DFT results

formula & case & functional & remark & per-cell infrared absorption intensity for light polarized normal to the surface [km/mol] \\
\hline
(101)-oriented alpha-cristobalite SiO$_2$ with 4.9 Q3 Si-OH surface sites per nm² & band of the bend of OH bonded to Hf and Si (one mode per cell) at the reacting site before the step O-HfI3* + NH3 → O-HfI2(NH2)* + HI (earlier: HfI4 binds at O-H and loses I as HI), 1.6 nm² surface cell & rev-vdW-DF2 & not checked against measurements & 82 \\
H-saturated Si(100)-2×1 (two H per dimer, one on each Si) & band of the wag of CH2 bonded to two C (one mode per cell) at the reacting site after the step Si-H* + Si(nPr)Cl3 → Si-Si(nPr)Cl2* + HCl, 1.2 nm² surface cell & DFT (PBEsol) & not checked against measurements; the product may have lower forms & 0.2 \\